Computed values

Experiment gives unstrained ZnO (zinc blende, F-43m) a band gap of 3.27 eV. According to GW (G₀W₀@PBE), B3 ZnO ((111) in-plane biaxial strain of -2%) has a theoretical band gap of 1.7 eV.